DD-r2SCANH run on Br4 Hg1 In1 (P-1), at the lattice parameters of HgGaBr4 finished: calculated band gap = 3.93 eV
vdW-DF2 run on Mo5 Ta3 (Imm2), pressure: 4 GPa finished: density of states within about 0.2 eV of the Fermi level = 0.492 states/eV per atom